DFT results

## La3Cr5SnO14 in P321
PBE+U results
E<sub>f</sub>: -2.63 eV atom⁻¹

## Al5GaWO12 in P1
r²SCAN results
calculated E<sub>g</sub>: 3.40 eV